{"formula": "tetragonal Zr4TaN4", "sg": "I4/m, No. 87", "xc": "PET-OMAD-S (machine-learned potential)", "E_f [eV/atom]": -1.72}
{"formula": "orthorhombic CoSiPt4", "sg": "Cmmm, No. 65", "xc": "TM", "E_f [eV/atom]": -0.38}
{"formula": "tetragonal VFe2Ni3", "sg": "P4/mmm, No. 123", "xc": "r²SCAN", "remark": "doubtful: it includes the strain energy of another functional's geometry", "E_f [eV/atom]": -0.11}
{"formula": "monoclinic ZrTi3Co2Si2", "sg": "Pm, No. 6", "xc": "LDA", "remark": "doubtful: it includes the strain energy of another functional's geometry", "E_f [eV/atom]": -0.64}
{"formula": "rhombohedral Ca2CrRh3", "sg": "R-3m, No. 166", "xc": "GGA-PBEsol", "E_f [eV/atom]": -0.24}
{"formula": "triclinic C4Cl4S3", "sg": "P-1, No. 2", "xc": "PBEsol+D3(BJ)", "E_f [eV/atom]": -0.04}
{"formula": "hexagonal NaZnP", "sg": "P-6m2, No. 187", "xc": "RPA@r2SCAN", "E_f [eV/atom]": -0.51}
{"formula": "orthorhombic Ti4SnN2", "sg": "Cmcm, No. 63", "xc": "PET-OMAD-S (machine-learned potential)", "E_f [eV/atom]": -1.29}
{"formula": "orthorhombic Yb2Co3NiSi4", "sg": "C222, No. 21", "xc": "GGA-PBEsol", "E_f [eV/atom]": -0.80}
{"formula": "monoclinic Sr2ZrIrO6", "sg": "C2/m, No. 12", "xc": "r2SCAN+D3(BJ)", "E_f [eV/atom]": -2.77}
{"formula": "trigonal SrMn2F6", "sg": "P-31m, No. 162", "xc": "GGA-PBEsol", "E_f [eV/atom]": -2.81}
{"formula": "monoclinic Nb2TaC2", "sg": "C2/c, No. 15", "xc": "r2SCAN+D3(BJ)-ATM", "E_f [eV/atom]": -0.69}